First-principles data

Within r2SCAN+rVV10, a C49 ZrSi2 (001)/trigonal MgBe2N2 (10-11) junction (remark: this method failed a lab check: work of separation) is found to have a W_sep of 0.69 J/m². Within r2SCAN with HSE06 band edges, a film of largely disordered PbTi on amorphous ZrO2, interfacial oxygen 7 nm⁻² (remark: a learned potential made the glass; doubtful) is found to have a p-SBH of 3.815 eV. Si0.34375Ge0.65625/Si0.65625Ge0.34375 on Si0.5Ge0.5(001) was studied in HSE06 + SOC, where its conduction band offset of Si0.65625Ge0.34375 with respect to Si0.34375Ge0.65625 equals -0.255 eV, its valence band offset of Si0.34375Ge0.65625 with respect to Si0.65625Ge0.34375 equals 0.260 eV, its theoretical band gap of Si0.34375Ge0.65625 equals 0.911 eV and its theoretical band gap of Si0.65625Ge0.34375 equals 0.916 eV. orthorhombic ZnGeN2 (100) deposited on orthorhombic ScAlN2 (010) [wurtzite (10-10)] was studied in r2SCAN+rVV10 with HSE06 band edges, where its valence band offset of ZnGeN2 with respect to ScAlN2 equals 0.60 eV and its conduction band offset of ZnGeN2 with respect to ScAlN2 equals -0.34 eV. Within r2SCAN+rVV10, a cubic LuPd (100)/monoclinic Ba3As14 (011) junction is found to have a smallest cross-interface atomic separation of 2.63 Å and an interface dipole Δ of -0.57 eV. Within r2SCAN+rVV10, a hexagonal Nd (0001)/A15 Nb3Te (111) junction is found to have a W_sep of 2.72 J/m², a smallest cross-interface atomic separation of 2.79 Å and a Φ(Nd) − Φ(Nb3Te) of -0.30 eV. the GaAs/In0.4375Al0.125Ga0.4375P heterojunction on GaAs(001) was studied in HSE06 + SOC, where its conduction band offset of In0.4375Al0.125Ga0.4375P with respect to GaAs equals 0.302 eV, its valence band offset of GaAs with respect to In0.4375Al0.125Ga0.4375P equals 0.523 eV, its theoretical band gap of GaAs equals 1.304 eV and its theoretical band gap of In0.4375Al0.125Ga0.4375P equals 2.129 eV. Within r2SCAN, a film of crystalline NbVN2 on amorphous HfSiO4, interfacial oxygen 4.5 nm⁻² (remark: a learned potential made the glass) is found to have a separated-electrode WF of 5.576 eV.